DFT results

- Ru2Ti3W in No. 123: DFT (r2SCAN) V/N 14.9 Å³/atom
- Pt4SSe5Te2 in No. 1: HSE06+D3(BJ) (remark: doubtful: it includes the strain energy of another functional's geometry) ΔH_mix relative to Pt2Se3Te (Cm) and Pt2S3Te (Cm) 7.116 meV/atom
- Ru5Sc6Sn in No. 12, lutetium atom occupying a scandium lattice site (9-fold site), 1 out of 12: hybrid DFT (HSE06) substitution energy 0.52 eV
- Ca2CuO3 in No. 71: r2SCAN-L DOS within ~0.4 eV of E_F 0.133 states/eV per atom
- AgAu2Pd3Sn6 in No. 12: DFT-PBEsol V/N 20.9 Å³/atom
- Cd2SeTe2Zn in No. 119: TASK computed minimum direct band gap 1.890 eV
- BiInNi2 in No. 187, antimony atom occupying a bismuth lattice site (site 1 of 2), 1 out of 9: DFT (r2SCAN) substitution energy -0.73 eV
- Cl4HgTi2 in No. 12: rVV10 shear modulus (VRH average) 11.55 GPa, aggregate Young's modulus Y (VRH) 29.36 GPa, isotropic Poisson ratio (VRH) 0.271
- MoP4TaW2 in No. 187, chlorine atom occupying a phosphorus lattice site (next to 3 Ta and 3 W), 1 out of 16: hybrid DFT (HSE06) DOS within ~0.4 eV of E_F 0.348 states/eV per atom
- AlPtTh(10-10) surface in No. 189, 6.2 Å thick: hybrid DFT (HSE06) DOS within ~0.2 eV of E_F 0.748 states/eV per atom
- Cd3Hg2STe4 in R3m, (11-20) surface, 9.0 Å film: DFT-PBEsol ionisation energy 5.22 eV
- monoclinic F6Na3Sc, hydrogen atom occupying a fluorine lattice site (site 1 of 3), 1 out of 24: DFT (r2SCAN) substitution energy 5.34 eV
- O2PbZr2 in No. 139, neutral missing lead atom, 25-atom supercell, referenced to the pure elements: PET-OMAD-S (machine-learned potential) energy of formation 1.71 eV
- Ti2VCN2 in I4mm: r2SCAN+rVV10 DOS within ~0.4 eV of E_F 0.466 states/eV per atom
- CaY6Se8 in Fm-3m, neutral Ca vacancy, 60-atom cell, from the pure elements: PET-OMat-S (machine-learned potential) energy of formation 2.25 eV
- BO2SeY(100) surface in No. 36, 5.6 Å thick: hybrid DFT (HSE06) ionisation energy 5.74 eV